First-principles data

formula & space group & case & method & result \\
\hline
CuAlPt₂W₂ & P2₁/m & -3% biaxial strain in the (001) plane, other dimensions held & r2SCAN meta-GGA & density of states within about 0.4 eV of the Fermi level 0.451 states/eV per atom; energy relative to the unstrained cell 49.73 meV/atom; mean in-plane stress, positive in tension -19.67 GPa \\
Ru₃Zr₃Si₂Ge & P6̄2m & P-62m order with 42% unlike pairs & HSE06 hybrid DFT & density of states within about 0.4 eV of the Fermi level 0.350 states/eV per atom \\
Sr4Ir4Ga2PbGe & I4mm & - & HSE06 hybrid DFT & density of states within about 0.4 eV of the Fermi level 0.398 states/eV per atom \\
SrCaMgAl7 & P-4m2 & at 8 GPa & HSE06 hybrid DFT & density of states within about 0.4 eV of the Fermi level 0.179 states/eV per atom \\
MoV₁₁ & Immm & +1.5% uniaxial strain along [010] & rMS-RPBEl & density of states within about 0.4 eV of the Fermi level 1.535 states/eV per atom \\
RuTiZrPb₃O₉ & Amm2 & -1.2% biaxial strain in the (100) plane & r2SCAN meta-GGA & density of states within about 0.4 eV of the Fermi level 0.121 states/eV per atom; spin polarisation near the Fermi level -92.61 %; largest spin moment on one atom 1.208 μB; energy relative to the unstrained cell 3.197 meV/atom; mean in-plane stress, positive in tension -3.357 GPa \\
CuCo₃Zr₈ & C222 & +0.5% biaxial strain in the (010) plane & vdW-DF2 & density of states within about 0.4 eV of the Fermi level 1.362 states/eV per atom; energy relative to the unstrained cell 0.192 meV/atom; mean in-plane stress, positive in tension 0.411 GPa \\
AuRhTa₁₂Sb₂ & Pmm2 & +1.6% biaxial strain in the (001) plane & r2SCAN meta-GGA & density of states within about 0.4 eV of the Fermi level 0.778 states/eV per atom; energy relative to the unstrained cell 12.35 meV/atom; mean in-plane stress, positive in tension 6.672 GPa \\